DFT results

Formula, System, Functional, Distance between the yttrium and nitrogen atoms [angstrom], Centre-to-ligand Y–O distance [angstrom], Bond angle ∠(N–Y–O) [degrees], O–Y–O angle [degrees]
gaseous Y(NH2)(OiPr)2⁻, "doublet, anion of: amidodiisopropoxoyttrium", ωB97X-D3(BJ), 2.198, 2.069, 108, 111